First-principles data

Calculations on a Hf atom (in C6H20Hf2N3O3; bonded to 2 O and 3 N) of the adsorbed product of the step Hf-O-H* + Hf(NMe2)4 → Hf-O-Hf(NMe2)3* + HNMe2 (earlier: HfCl4 binds at O-H and loses Cl as HCl, then H2O replaces the grafted group's Cl with OH, releasing HCl (three times)) on α-cristobalite SiO$_{2}$(101) with 4.9 Q³ silanols/nm² (coverage 0.61 per nm²) with HSE06 ΔSCF on r2SCAN+rVV10 geometries (remark: its lab check passed, but had no case like this; its calibration, in a metal, may not carry over; the product may have lower forms; less sure for a transition metal in a compound) yield a Hf 4f7/2 core ionization energy (relative to the vacuum level of the surface with no adsorbate, calibrated using one experimental peak) of 20.72 eV. Calculations on Si in an interstitial position (Si$_{i}$) in m-ZrO$_{2}$ (with the pure elements as reservoirs) with r2SCAN with HSE06 band edges (remark: a lower state may be missing; an unsure finite-size correction; not checked against measurements) yield a defect formation energy at mid-gap of -0.28 eV and a preferred defect charge q with the electron chemical potential at mid-gap of 4 e. With rev-vdW-DF2, we obtain for solid Mo2(iPr-amd)2(OAc)2 (molecular crystal, space group P-1, 1 formula unit per primitive cell) a density ρ of 1.666 g cm⁻³. With r2SCAN+rVV10, we obtain for wurtzite GaN doped with 4.17% B on the cation sites ((0001) film at +1% biaxial strain, one quasi-random Ga46B2N48 cell) a density ρ of 6.024 g cm⁻³, an effective IR-active phonon frequency for E ⊥ c of 545 1/cm and an effective polar-mode frequency along the c-axis of 532 1/cm. With HSE06 on r2SCAN+rVV10 geometries, we obtain for monoclinic (P21/c) HfO2 with Y on 3.12% of the cation sites, Gd on 3.12% of the cation sites and compensating vacancies on 1.56% of the O sites (stress-free, one quasi-random Hf30YGdO63 cell) (remark: not checked against measurements) an energy relative to the polar orthorhombic Pca2_1 phase of -56.0 meV per formula unit. With HSE06 on r2SCAN geometries, we obtain for a Zn atom (neighbours O at 1.90, 2.01, 2.01 and 2.07 Å; nearest metal Zn at 2.96 Å; 4.96 Å from the defect) at an O vacancy (charge +1; the missing O was bonded to 2 In and 2 Zn; nearest metals Zn at 2.0 Å, In at 2.1 Å, In at 2.4 Å, Zn at 2.8 Å and In at 3.4 Å) in amorphous In-Ga-Zn oxide (In:Ga:Zn = 2:1:3) (remark: a learned potential made the glass; it may ionize in a larger cell; this form is never the stable one in HSE06) an integrated s spin density within the atom's PAW sphere of 0.005 electrons, a p spin population ρ$_{p}$ inside the atom's PAW sphere of 0.004 electrons and a d spin density integrated over the atom's PAW sphere of 0.000 electrons. With r2SCAN ΔSCF on r2SCAN+rVV10 geometries, we obtain for a C atom (bonded to O and 2 C, and to Rh of the surface; C-O 1.40 Å, C-C 1.44 to 1.51 Å, C-surface Rh 2.08 Å) of intact adsorbed hexafluoroacetylacetone (enol) on bare Rh(111) (coverage 1.01 per nm²) (remark: not checked against measurements) a core-level C 1s binding-energy shift (relative to C bonded to O and 2 C in gaseous Hhfac, 1.31, 1.36 and 1.52 Å from its heavy neighbours, after adding the adsorbate-free surface's work function) of -3.25 eV, an initial-state part of the C 1s shift (relative to C bonded to O and 2 C in gaseous Hhfac, 1.31, 1.36 and 1.52 Å from its heavy neighbours, after adding the adsorbate-free surface's work function) of -0.31 eV and a final-state (screening) part of the C 1s shift (relative to C bonded to O and 2 C in gaseous Hhfac, 1.31, 1.36 and 1.52 Å from its heavy neighbours, after adding the adsorbate-free surface's work function) of -2.94 eV. With ωB97X-D3(BJ), we obtain for gaseous Si(CH2tBu)Cl3⁺ (doublet, cation of: trichloro(neopentyl)silane) a distance from central Si to ligand C of 2.029 angstrom, a distance from central Si to ligand Cl of 1.995 angstrom, a narrowest C–Si–Cl angle of 101 deg, a largest carbon–silicon–chlorine bond angle of 109 deg and a θ(Cl–Si–Cl) of 113 deg. Calculations on W in an interstitial position (W$_{i}$) in Pb$_{2}$ZrTiO$_{6}$ (R3m) with DD-RSH-CAM (remark: this charge state isn't settled) yield a distance between W and its nearest neighbor O in the +6 charge state of 1.84 angstrom, a distance between W and its nearest neighbor O in the +4 charge state of 1.84 angstrom, a distance between W and its nearest neighbor O in the +3 charge state of 1.97 angstrom, a distance between W and its nearest neighbor O in the +2 charge state of 2.02 angstrom, a distance between W and its nearest neighbor O in the +1 charge state of 2.07 angstrom and a distance between W and its nearest neighbor O in the -2 charge state of 2.12 angstrom. Calculations on the reaction N-H* + HfCp(NMe2)3 → N-Hf(C5H5)(NMe2)2* + HNMe2 (HfCp(NMe2)3 = (cyclopentadienyl)tris(dimethylamido)hafnium) at a full inhibitor layer of methanesulfonic acid (bound by MeSO3H + NH2* → CH3SO3* + NH3; 3.4 per nm²), less one molecule per cell, on a-Si$_{3}$N$_{4}$ surface bearing 4.3 NH$_{2}$ groups and 4.3 NH groups per nm² (1.16 nm² cell) with rev-vdW-DF2//r2SCAN+rVV10 (remark: not checked against measurements; a spectator ligand has slipped on or left its metal; its edge-sharing tetrahedra may be unusually reactive; one patch of a glass that a learned potential made; the slab has a lower form) yield a reaction energy to the adsorbed products, relative to the separated reactants of 1.19 eV. With DFT (r2SCAN), we obtain for a C atom (bonded to 6 Ta at 2.21 to 2.27 Å; 4.4 Å into the electrode from the electrode's outer plane) in a stack of TaC(001)/monoclinic HfO$_{2}$(001)/TaC(001) (remark: one small model of the interface) a net atomic charge of C from Bader analysis of the ground state of -1.99 e. With ωB97M-V//ωB97X-D3(BJ), we obtain for the gas-phase ion-pair formation e⁻ + NbF4(NHMe) → NbF3(NHMe)⁺ + F⁻ + e⁻ (remark: not checked against measurements) a minimum energy thermochemically required for the reaction at 0 K of 9.18 eV.